Computed values

When a substitutional P impurity at the Se site ($\mathrm{P_{Se}}$) (site 2 of 2) in trigonal V$_{2}$CrS$_{4}$Se$_{2}$ (P3m1) (1/8 substitution) is calculated with rev-vdW-DF2 (remark: doubtful: the moment doesn't fit the electron count, so bands are partly filled on this k-mesh), the net spin moment of the cell is 7.25 μB and the largest spin moment on one atom is 0.762 μB.